Computed values

Crystal & Functional & In-C distance to the leaving ligand in the reactant [Å] & Total Wiberg-Mayer bond order to the leaving ligand & Relaxed force constant of the bond that breaks [N/m] & Bader charge on the leaving ligand in the reactant [e] & Electronic dissociation energy to unrelaxed fragments [kJ/mol] \\
\hline
gas-phase reaction InMe2(NEt2) → InMe(NEt2) + Me & PBE0-D3(BJ) & 2.150 & 0.86 & 193 & -0.38 & 308 \\